DFT results

We ran r2SCAN+rVV10//rev-vdW-DF2 on CH3Cl on Mo(321) (remark: the same calculation in rev-vdW-DF2 missed its lab check) and found that its adsorption energy (negative if bound) is -1.03 eV and its formation energy (against CH4(g), HCl(g) and H2(g)) is -0.08 eV.
We ran LAK on r2SCAN geometries on an O atom (bonded to 1 In and 2 Ga; 2.66 Å from the defect) at interstitial H (charge -1; as H on metal; nearest metals In at 1.7 Å, Ga at 2.9 Å, In at 2.9 Å, Ga at 3.4 Å and Ga at 3.5 Å) in underdense amorphous InGaZnO4 of density 5.53 g/cm³ (remark: such values missed their lab check; a learned potential made the glass; usually not the lowest form at this charge; includes a lasting rearrangement of the glass) and found that its quadrupole coupling C_Q of ¹⁷O is 3.60 MHz.
When LuNi4P2 (P42/mnm) (r2SCAN structure) is calculated with r2SCAN + Boltzmann transport with a constant mean free path (remark: not checked against measurements), the transverse orbital magnetoresistance Δρ/ρ (averaged over three axes, with field times mean free path at 100 T nm) is 3.5 %, the transverse orbital magnetoresistance Δρ/ρ (averaged over three axes, with field times mean free path at 1000 T nm) is 65 %, the longitudinal orbital magnetoresistance Δρ/ρ (averaged over three axes, with field times mean free path at 100 T nm) is 1.6 % and the longitudinal orbital magnetoresistance Δρ/ρ (averaged over three axes, with field times mean free path at 1000 T nm) is 24 %.
When H replacing O in α-quartz SiO2 (P3221) is calculated with DFT-HSE06 (remark: this method missed its lab check on levels), the zero phonon line (hole capture at charge 0) is 4.98 eV, the relaxation energy (hole capture at charge 0) is 1.77 eV, the mean phonon energy (hole capture at charge 0) is 107 meV, the classical barrier to nonradiative capture (hole capture at charge 0) is 1.46 eV, the emission peak if radiative (hole capture at charge 0) is 3.21 eV and the emission width at 300 K (hole capture at charge 0) is 1.04 eV.
When CF3C(O)O(a) → CF2C(O)O(a) + F(a) on the Rh(211) facet is calculated with harmonic transition-state theory on r2SCAN+rVV10//rev-vdW-DF2 (remark: the same calculation in rev-vdW-DF2 missed its lab check on barriers; the energy of spin polarization is rev-vdW-DF2's; the slab's lower magnetic state isn't used), the log10 of the forward rate constant in s⁻¹ (200 °C) is -1.0, the log10 of the forward rate constant in s⁻¹ (300 °C) is 1.5, the log10 of the forward rate constant in s⁻¹ (400 °C) is 3.3 and the log10 of the backward rate constant in s⁻¹ (300 °C, per site at unit coverages) is -2.9.
We ran HSE06 + one-dimensional multiphonon theory on C on N's site in β-Si3N4 (P63/m) (on the N site with 3 Si neighbours at a mean 1.74 Å, net spin 1 μB at charge 0 and 0 μB at charge -1, in a metastable form at charge 0) (remark: from an extrapolated curve; other routes probably dominate; such values missed their lab check badly, and real capture can be far faster) and found that its direct multiphonon capture cross-section at 300 K (hole capture at charge -1) is 2.7e-16 cm², its direct multiphonon capture cross-section at 150 K (hole capture at charge -1) is 4.3e-16 cm², its direct multiphonon capture cross-section at 450 K (hole capture at charge -1) is 2.8e-16 cm², its direct multiphonon capture coefficient at 300 K (hole capture at charge -1) is 3.1e-09 cm³/s and its activation energy of the capture cross-section near 300 K (hole capture at charge -1) is -0.01 eV.
We ran r2SCAN+rVV10 on single Sb atom on freestanding monolayer 1H-WS2 with one W and three adjacent S atoms removed from the upper face (at the transition state for passing through) and found that its deformation energy of the sheet is 2.06 eV.
When a Cl atom (bonded to Hf, and to Hf of the surface; one of 2 alike) of intact adsorbed HfCl4 on bare m-HfO2(-111) surface (coverage 0.76 per nm²) is calculated with r2SCAN ΔSCF on r2SCAN+rVV10 geometries (remark: its lab check passed, but had no case like this; partly dissociated, with a bond stretched by over 18%), the core-level Cl 2p3/2 binding energy (from the vacuum level of the adsorbate-free surface, calibrated to one measured line) is 203.78 eV.
We ran transition-state theory on rev-vdW-DF2//r2SCAN+rVV10 on the reaction Mo(CO)6 → Mo(CO)5* + CO* at a full inhibitor layer of iodoethane (bound by EtI → C2H4* + I* + ½ H2; 2.7 per nm²) on W (110), bare (1.48 nm² cell, gas at 10 Pa) (remark: not checked against measurements; from a constrained structure, not a true saddle; the inhibitors move aside, over an unknown barrier; the product can fall back, so it assumes a further step that takes 1 s; the top may be a constrained point on the way into the layer; with estimated vibrations) and found that its log10 of the net rate per site in s⁻¹, ignoring competing reactions (150 °C) is -6.3, its log10 of the net rate per site in s⁻¹, ignoring competing reactions (250 °C) is -6.1 and its log10 of the net rate per site in s⁻¹, ignoring competing reactions (350 °C) is -7.5.
When a Zn monovacancy adjacent to N replacing O in wurtzite ZnO (charge 0, spin 1/2, about C1 symmetry, nucleus: O with 4 Zn at 1.96 to 2.02 Å, 3.0 Å from the atom with the most spin) is calculated with r2SCAN on HSE06 geometries (remark: this charge is never the stable one; in a test radical the isotropic part was over 25% off the all-electron value), the isotropic ¹⁷O hyperfine coupling a is -14.6 MHz and the axial ¹⁷O hyperfine coupling b (A∥ = a + 2b) is -3.47 MHz.
When an O atom (neighbours Ga at 1.84 Å (which has 4 O), Ga at 1.86 Å (4 O), Zn at 1.89 Å (4 O); 2.48 Å from the defect) at an O vacancy (charge +2; the missing O was bonded to 3 Ga; nearest metals Ga at 2.5 Å, Ga at 2.7 Å, Ga at 3.3 Å, Zn at 3.3 Å and Zn at 3.4 Å) in amorphous 1:2:1 indium-gallium-zinc oxide is calculated with r2SCAN with half a core hole (remark: such values missed their lab check; a learned potential made the glass; includes a lasting rearrangement of the glass), the shift of the onset of the O K-edge absorption (relative to the same atom without the defect) is 0.18 eV and the shift of the centroid of the O K-edge absorption (relative to the same atom without the defect) is -0.21 eV.
We ran optB88-vdW on rev-vdW-DF2 geometries on an ordered monolayer of the phosphonic acid C4H11O3P (R-PO(OH)2 → RPO3* + H2, R = butyl) on bare (0001)-oriented ruthenium surface (3.97 molecules per nm², 1 per cell) (remark: this kind of calculation missed its lab check; such changes were mostly too negative; noisy by about 0.05 eV) and found that its change in work function on coating is -1.14 eV.